Computed values

Task: estimate the DFT-HSE06 result for a neutral vacant Ni site (4-fold site) in hexagonal Ni₆ScP₄ (P6̄m2) (33-atom cell, from the pure elements) (remark: doubtful: it includes the strain energy of another functional's geometry).
Answer: E_f 1.28 eV

Task: estimate the DFT-PBEsol result for a slab model of the (110) surface of CrCs₂F₆ (about 13 Å thick, with Cl for the outermost F).
Answer: max. atomic spin moment ms 1.767 μ_B

Task: estimate the MACE-MPA-0+D3(BJ) (machine-learned potential) result for a neutral vacant S site (site 2 of 4) in monoclinic Zn₆S₄SeTe (Cm) (36-atom cell, from the pure elements).
Answer: E_f 4.19 eV

Task: estimate the mBEEF result for a (112̄0)-oriented trigonal TlPbRbBr₆ surface (P312) (7.5 Å film).
Answer: calculated lowest direct bandgap 2.156 eV

Task: estimate the PET-OMat-S (machine-learned potential) result for KHSe3 (P-1) (remark: doubtful: it relaxed to a cell whose proportions differ from the given one's by over 8%).
Answer: formation energy per atom -0.40 eV/atom

Task: estimate the DFT-PBEsol result for monoclinic Hg₂SnCs₂Te₄ (C2/m).
Answer: cell volume per atom 36.7 A^3/atom

Task: estimate the DFT-r2SCAN result for a neutral Sb vacancy in Na3Mn2SbO6 (C2/m) (48-atom cell, from the pure elements) (remark: doubtful: two programs disagree under PBEsol).
Answer: E_f 2.33 eV

Task: estimate the DFT-r2SCAN result for a (112̄0)-oriented rhombohedral Al₅CuNi₂ surface (R3m) (6.9 Å film).
Answer: average nearest-neighbor distance ⟨dNN⟩ 2.433 Å, height difference between the highest and lowest nuclei in the film 5.730 Å and separation of the closest pair of atoms 2.294 Å